DFT results

We ran RPBE//rev-vdW-DF2 on the elementary step CH₃C(O)N* + O* → CH₂C(O)N* + OH* on Cu(111) and found that its barrier height from the separately adsorbed reactants is 1.30 eV.

We ran r²SCAN on F on O's site in amorphous Ga2O3 (charge -1, as a fluoride ion, with two electrons trapped near it, with F bonded to Ga at 1.92 Å, Ga at 2.11 Å) (remark: a learned potential made the glass) and found that its maximum harmonic wavenumber ν̃_max of the defect atoms, host held fixed is 406 cm⁻¹ and its Bader charge on that F atom is -0.81 e.

When RhF₅ (space group #14) is calculated with RPBE//rev-vdW-DF2 (remark: open d shells are described poorly without a U; only collinear orders in a small cell were searched), the total magnetic moment per formula unit is 2 μ_B and the maximum magnetic moment on an individual atom is 1.12 μ_B.

When the (Au_Si + Cᵢ) complex in diamond cubic Si (space group #227) (charge 0, spin 3/2, about Cs symmetry, nucleus: Si with 3 Si at 2.34 to 2.35 Å and 1 Au at 2.49 Å, 5.06 Å from the atom with the most spin, mean of 2 alike) is calculated with DD-PBE0 on HSE06 geometries (remark: a state with opposed spins is lower; the ground state is unsure), the Voronoi atomic spin population ρ is 0.245 electrons.

When an O atom (bonded to 1 H at 0.98 Å, 1 Al at 1.92 Å and 1 Zn at 2.07 Å; bonded to the added H; 0.1 Å into the amorphous InGaZn4O7 from the interface) at C on O's site with added H (charge +4; spin moment 1 μB; 1.6 Å into the amorphous InGaZn4O7 from the interface) in a stack of a-Al₂O₃/a-InGaZn₄O₇ stack is calculated with r2SCAN ΔSCF on HSE06 geometries (remark: atoms' shifts narrowly missed their lab check; one small model of the interface; the mean of any spin-split line; includes a wider rearrangement of the stack; a lower structure may be missing), the defect-induced shift in the O 1s binding energy of the same atom is 2.21 eV.

When Zr_Ti in rutile TiO₂ (charge 0, atom: O with 2 Ti at 1.93 to 1.95 Å and 1 Zr at 2.07 Å, 2.1 Å from the defect) is calculated with HSE06 ΔSCF on r2SCAN geometries (remark: such values missed their lab check), the O 1s core-level shift relative to the perfect crystal is 0.00 eV.

We ran transition-state theory on rev-vdW-DF2//r2SCAN+rVV10 on the reaction Ru(EtCp)(dmpd) → Ru(EtCp)* + dmpd* (Ru(EtCp)(dmpd) = (2,4-dimethylpentadienyl)(ethylcyclopentadienyl)ruthenium) at a full inhibitor layer of pyridine (bound by pyridine → C5H4N* + ½ H2; 4.5 per nm²) on pristine TiN(100) (1.78 nm² slab cell, gas phase at 10 Pa) (remark: not checked against measurements; from a constrained structure, not a true saddle; its electronic state is in doubt; the final products' energy is unknown; with estimated vibrations) and found that its log₁₀ of the net reaction rate per surface site (s⁻¹) at 150 °C, side reactions ignored is -105.0, its log₁₀ of the net reaction rate per surface site (s⁻¹) at 250 °C, side reactions ignored is -85.3 and its log₁₀ of the net reaction rate per surface site (s⁻¹) at 350 °C, side reactions ignored is -71.8.

We ran ωB97M-V//ωB97X-D3(BJ) on cleavage of free OsOF₃⁺ into OsOF₂ and F with the charge retained on the F fragment (remark: not checked against measurements) and found that its fragmentation energy at 0 K is 10.24 eV.